DFT results

[DFT (r2SCAN)] cubic MnCu₃(110) surface (Pm-3m, no. 221), terminated by half a plane of Cu, with MnCu beneath: change in distance of the outermost Cu atoms from the slab midplane on relaxation = -0.22 Å
[DFT (r2SCAN)] HoNiB4 (I4/mmm), (111) surface, ending in 3 B over 4 B: change in distance of the outermost B atoms from the slab midplane on relaxation = -0.17 Å
[r2SCAN+rVV10] HoZrSb (I4/mmm), (001) surface, ending in Ho over Sb: change in distance of the outermost Ho atoms from the slab midplane on relaxation = -0.20 Å
[DFT (r2SCAN)] monoclinic Sr₂Hf₃O₈(110) surface (C2/m, no. 12), O-terminated, with O and Sr beneath: change in distance of the outermost O atoms from the slab midplane on relaxation = -0.20 Å
[r2SCAN+U] monoclinic BaNi(SO₄)₂(110) surface (C2/m, no. 12), O-terminated, with S, O and 2 O beneath: change in distance of the outermost O atoms from the slab midplane on relaxation = -0.10 Å
[DFT (r2SCAN)] tetragonal HoIr₂Si₂(101) surface (P4/nmm, no. 129), terminated by half a plane of Ho, with IrSi beneath: change in distance of the outermost Ho atoms from the slab midplane on relaxation = -0.35 Å
[r2SCAN+rVV10] hexagonal TlBi₂(10-10) surface (P6/mmm, no. 191), terminated by half a plane of Tl, with Bi beneath: change in distance of the outermost Tl atoms from the slab midplane on relaxation = -0.23 Å
[DFT (r2SCAN)] orthorhombic Ba₄InNbO₈(100) surface (Cmmm, no. 65), terminated by 2 O, with Ba₄InNbO₄ beneath: change in distance of the outermost O atoms from the slab midplane on relaxation = -0.15 Å
[DFT (r2SCAN)] tetragonal Ni₄Ir₃(103) surface (I4/mmm, no. 139), terminated by half a plane of Ir, with Ir and Ni beneath: change in distance of the outermost Ir atoms from the slab midplane on relaxation = -0.13 Å
[r2SCAN+rVV10] rhombohedral ErHCl(0001) surface (R-3m, no. 166), Cl-terminated, with Er beneath: change in distance of the outermost Cl atoms from the slab midplane on relaxation = 0.01 Å
[r2SCAN+U+rVV10] NiO2 (R-3m), (0001) surface, ending in O over Ni: change in distance of the outermost O atoms from the slab midplane on relaxation = 0.00 Å
[DFT (r2SCAN)] orthorhombic Gd₂NCl₃(110) surface (Pbcn, no. 60), terminated by half a plane of Cl, with Cl, pattern: 2 of 2 that end so beneath: change in distance of the outermost Cl atoms from the slab midplane on relaxation = -0.22 Å
[DFT (r2SCAN)] hexagonal Sc₂O₂S(0001) surface (P6₃/mmc, no. 194), O-terminated, with Sc beneath: change in distance of the outermost O atoms from the slab midplane on relaxation = 0.04 Å
[DFT (r2SCAN)] monoclinic YbCuGa₃(010) surface (C2/m, no. 12), YbCuGa₃-terminated, with YbCuGa₃ beneath: change in distance of the outermost Cu atoms from the slab midplane on relaxation = -0.01 Å, change in distance of the outermost Yb atoms from the slab midplane on relaxation = -0.12 Å
[DFT (r2SCAN)] orthorhombic YPdSi(010) surface (Pmmn, no. 59), terminated by half a plane of Y, with Pd, Si, Pd, Si, 2 Y, Si, Pd, Si, Pd and 2 Y beneath: change in distance of the outermost Y atoms from the slab midplane on relaxation = -0.27 Å
[DFT (r2SCAN)] triclinic CaAsO₃(10-1) surface (P-1, no. 2), As-terminated, with O beneath: change in distance of the outermost As atoms from the slab midplane on relaxation = 0.00 Å
[DFT (r2SCAN)] monoclinic Er₃CoSi₃(20-1) surface (C2/m, no. 12), Er-terminated, with Er₂Si beneath: change in distance of the outermost Er atoms from the slab midplane on relaxation = -0.17 Å
[r2SCAN+U] inverse trirutile Cr₂TeO₆(001) surface, CrO₂-terminated, with TeO₂ beneath: change in distance of the outermost O atoms from the slab midplane on relaxation = -0.02 Å, change in distance of the outermost Cr atoms from the slab midplane on relaxation = -0.20 Å
[DFT (r2SCAN)] orthorhombic Ta₂O₅(110) surface (Pmmn, no. 59), O-terminated, with TaO beneath: change in distance of the outermost O atoms from the slab midplane on relaxation = -0.12 Å
[DFT (r2SCAN)] tetragonal Sc₄O₅(101) surface (I4/m, no. 87), O-terminated, with Sc, O and Sc beneath: change in distance of the outermost O atoms from the slab midplane on relaxation = -0.17 Å
[r2SCAN+rVV10] Sc2TeSe2 (Immm), (011) surface, ending in Se over Sc: change in distance of the outermost Se atoms from the slab midplane on relaxation = -0.04 Å
[DFT (r2SCAN)] Zr8C2N3 (C2/m), (110) surface, ending in 2 Zr over CN: change in distance of the outermost Zr atoms from the slab midplane on relaxation = -0.18 Å
[DFT (r2SCAN)] cubic MgHf₃N₄(110) surface (Pm-3m, no. 221), terminated by half a plane of Hf₂N₂, with MgHfN₂ beneath: change in distance of the outermost Hf atoms from the slab midplane on relaxation = -0.24 Å, change in distance of the outermost N atoms from the slab midplane on relaxation = -0.09 Å
[DFT (r2SCAN)] tetragonal NiPt₄(121) surface (I4/m, no. 87), NiPt₄-terminated, with NiPt₄ beneath: change in distance of the outermost Pt atoms from the slab midplane on relaxation = 0.00 Å, change in distance of the outermost Ni atoms from the slab midplane on relaxation = -0.04 Å